{"formula": "product complex of the gas-phase protolysis TaH2Cp2Cl + HCl → TaHCp2Cl2 + H2", "case": "singlet state", "xc": "PBE0-D3(BJ)//ωB97X-D3(BJ)", "remark": "not checked against measurements", "enthalpy at 298 K relative to the separated reactants [kJ/mol]": -74.5}
{"formula": "amorphous Ni36Al54C10", "case": "melt-quenched", "xc": "GGA-PBEsol", "remark": "some light atoms bonded to each other; not fully relaxed; a learned potential made the glass", "density [g/cm³]": 4.86}